Calculated properties

Compound, Space group, Case, Theory, Remark, Result
Ta, Im-3m, Ru interstitial defect, optB86b-vdW on r²SCAN geometries, not checked against measurements, solution energy of Ru relative to bulk Ru 3.31 eV
an extra Ni atom in amorphous Al2O3, -, "charge -1, Fermi level at mid-gap, mean over cells' lowest sites", DD-PBE0 on r²SCAN geometries, not checked against measurements; a learned potential made the glass, solution energy with a gas-phase Ni atom as reference 1.20 eV
an extra Tl atom in amorphous SiO2, -, "charge 0, mean over cells' lowest sites", HSE06 on r²SCAN geometries, not checked against measurements; a learned potential made the glass, solution energy with a gas-phase Tl atom as reference 0.01 eV
interstitially incorporated Na in amorphous Ru37Ta37N26, -, "geometry-optimized from the largest cavities, site average", r²SCAN, not checked against measurements; a learned potential made the glass, solution energy relative to bulk Na 1.41 eV
Ca-atom interstitial in amorphous SiCN:H film material with hydrogen concentration of 39 at.%, -, "charge state q = +2, electron chemical potential at midgap, average over the cells' most stable sites", PBEsol on r²SCAN geometries, not checked against measurements; the glass is a bond-switching model; the glass settled further in some cells, solution energy relative to bulk Ca 0.08 eV; solution energy with a gas-phase Ca atom as reference -2.03 eV
extra Ru atom in phosphosilicate glass with one P to eight Si, -, "charge state q = -1, electron chemical potential at midgap, average over the cells' most stable sites", DD-PBE0 on r²SCAN geometries, not checked against measurements; the glass is a bond-switching model; this method may prefer other sites, solution energy with a gas-phase Ru atom as reference 1.36 eV
interstitially incorporated W in amorphous Ta4N, -, "geometry-optimized from the largest cavities, site average", RPBE on r²SCAN geometries, not checked against measurements; a learned potential made the glass, solution energy relative to bulk W 0.72 eV
Re, P63/mmc, substitutional Co, PBEsol on r²SCAN geometries, not checked against measurements, solution energy of Co relative to bulk Co 0.04 eV
Mo, Im-3m, substitutional Fe, PBEsol on r²SCAN geometries, not checked against measurements, solution energy of Fe relative to bulk Fe 0.64 eV
"extra indium atom in a bond-switched, ordinary-density glassy SiO2 model", -, "charge state q = +3, electron chemical potential at midgap, average over the cells' most stable sites", PBEsol on r²SCAN geometries, not checked against measurements; the glass is a bond-switching model, solution energy relative to bulk In 7.12 eV; solution energy with a gas-phase In atom as reference 4.40 eV
interstitially incorporated Co in amorphous Si3N4, -, "charge state q = +2, electron chemical potential at midgap, average over the cells' most stable sites", PBEsol on r²SCAN geometries, not checked against measurements; a learned potential made the glass; the guest binds to a flaw of the glass in some cells, solution energy relative to bulk Co 2.93 eV; solution energy with a gas-phase Co atom as reference -2.89 eV
Si3Ti5, P63/mcm, Na interstitial defect, RPBE on r²SCAN geometries, not checked against measurements, solution energy of Na relative to bulk Na 3.71 eV
an extra Ru atom in amorphous Hf2Si2O5N2, -, "charge +2, Fermi level at mid-gap, mean over cells' lowest sites", PBEsol on r²SCAN geometries, not checked against measurements; a learned potential made the glass; this method may prefer other sites, solution energy relative to bulk Ru 3.30 eV; solution energy with a gas-phase Ru atom as reference -4.47 eV
interstitially incorporated Mo in amorphous GeSe2, -, "charge state q = +1, electron chemical potential at midgap, average over the cells' most stable sites", r²SCAN+rVV10 on r²SCAN geometries, not checked against measurements; a learned potential made the glass; the guest binds to a flaw of the glass in some cells; the glass settled further in some cells, solution energy relative to bulk Mo 0.11 eV; solution energy with a gas-phase Mo atom as reference -5.88 eV
interstitial Ru in a-C:H (36 at.% H), -, "charge state q = -1, electron chemical potential at midgap, average over the cells' most stable sites", DD-PBE0 on r²SCAN geometries, not checked against measurements; the glass is a bond-switching model; the glass settled further in some cells, solution energy with a gas-phase Ru atom as reference -1.98 eV
NV2, P-31m, "Ru substituting for N, most stable of the symmetry-inequivalent sites", RPBE on r²SCAN geometries, not checked against measurements, solution energy of Ru relative to bulk Ru and N2 5.82 eV